First-principles data

EuIn2P2 (P63/mmc), (10-10) surface, ending in In (out of InP) over P (out of InP) and Eu by r²SCAN+rVV10 → magnetic moment within the atomic spheres of the uppermost Eu atoms 6.75 μB
C4H6MnO6(0 1 0) (P212121), terminated by H over HO, O, H (out of C2H), half a layer of H, 2 C (out of C2H) and O by r²SCAN+U+rVV10 → magnetic moment within the atomic spheres of the uppermost Mn atoms 4.21 μB
Ag1 O6 Pt1 Te1(1 1 2) (C2/c), terminated by 2 O over 2 O and PtTe by DFT (r2SCAN) → magnetic moment within the atomic spheres of the uppermost Ag atoms 0.20 μB
NiAu2F8 (P21/c), (010) surface, ending in F over AuF2 (out of AuF3), F (out of AuF3) and Ni by r²SCAN+U → magnetic moment within the atomic spheres of the uppermost Ni atoms 1.72 μB
BaNi(SO4)2 (C2/m), (100) surface, ending in O over O and S by r²SCAN+U → magnetic moment within the atomic spheres of the uppermost Ni atoms 1.71 μB
MnSO3·3H2O (P21/c), (10-1) surface, ending in H (out of OH) over OH, OH, S, O (out of OH), H, O, Mn, OH2, O, O, OH2, Mn, O, H, OH, S, OH, OH, OH, OH, S, OH and H by r²SCAN+U+rVV10 → magnetic moment within the atomic spheres of the uppermost Mn atoms 4.14 μB
Mo1 O4 Y1(0 1 0) (C2/c), terminated by 2 O over Y by r²SCAN+U → magnetic moment within the atomic spheres of the uppermost Mo atoms 0.45 μB
Fe2 Si1 V1(1 1 0) (Fm-3m), terminated by Fe2 Si1 V1 over Fe2 Si1 V1 by DFT (r2SCAN) → magnetic moment within the atomic spheres of the uppermost Fe atoms 2.20 μB
C22H18CuN10O14S4(1 0 -1) (P-1), terminated by 2 H (out of OH2) over S, C, O (out of OH2) and C by r²SCAN+rVV10 → magnetic moment within the atomic spheres of the uppermost Cu atoms 0.66 μB
tetragonal spinel CuMn2O4(0 0 1), terminated by half a layer of Cu over 2 O by DFT (r2SCAN) → magnetic moment within the atomic spheres of the uppermost Mn atoms 3.22 μB
NiV2O6·4H2O(0 0 1) (C2/c), terminated by H over O (out of VO2H2), O, VOH2 (out of VO2H2) and 2 O by r²SCAN+U → magnetic moment within the atomic spheres of the uppermost Ni atoms 1.68 μB
O3 Ru1 Sr1(1 0 1) (I4/mcm), terminated by half a layer of Ru over O by DFT (r2SCAN) → magnetic moment within the atomic spheres of the uppermost Ru atoms 0.46 μB
Mn1 P1 Zr1(1 0 0) (Pnma), terminated by Zr over Mn by DFT (r2SCAN) → magnetic moment within the atomic spheres of the uppermost Mn atoms 3.62 μB
Al2 Fe1 Ni1(1 1 0) (P4/mmm), terminated by half a layer of FeNi over 2 Al by DFT (r2SCAN) → magnetic moment within the atomic spheres of the uppermost Fe atoms 3.05 μB
Ni3Mo2O8(SeO3) (P-1), (001) surface, ending in O over 2 O by r²SCAN+U → magnetic moment within the atomic spheres of the uppermost Ni atoms 1.67 μB
VH2 (I4/mmm), (110) surface, ending in half a plane of V over 2 H by DFT (r2SCAN) → magnetic moment within the atomic spheres of the uppermost V atoms 1.46 μB
Cu1 O3 Sr2(0 0 1) (Immm), terminated by O over Sr by DFT (r2SCAN) → magnetic moment within the atomic spheres of the uppermost Cu atoms 0.44 μB
Gd3 Zn11(0 0 1) (Immm), terminated by Gd over 2 Zn by DFT (r2SCAN) → magnetic moment within the atomic spheres of the uppermost Gd atoms 7.18 μB
Fe10Si (C2/m), (112) surface, ending in Fe10Si over Fe10Si by DFT (r2SCAN) → magnetic moment within the atomic spheres of the uppermost Fe atoms 2.89 μB
Ca5 Mn1 O6(1 0 1) (C2/m), terminated by Ca5 Mn1 O6 over Ca5 Mn1 O6 by r²SCAN+U → magnetic moment within the atomic spheres of the uppermost Mn atoms 4.24 μB
Ni5 O6(1 1 0) (C2/m), terminated by O over Ni by DFT (r2SCAN) → magnetic moment within the atomic spheres of the uppermost Ni atoms 1.35 μB
BiRu2O6 (P-31m), (0001) surface, ending in half a plane of Bi over 3 O by DFT (r2SCAN) → magnetic moment within the atomic spheres of the uppermost Ru atoms 1.23 μB
B19 TiPt (Pmma), (001) surface, ending in Ti over Pt by DFT (r2SCAN) → magnetic moment within the atomic spheres of the uppermost Ti atoms 0.45 μB
As1 Np1 S1(0 1 0) (P21/m), terminated by As1 Np1 S1 over As1 Np1 S1 by DFT (r2SCAN) → magnetic moment within the atomic spheres of the uppermost Np atoms 3.58 μB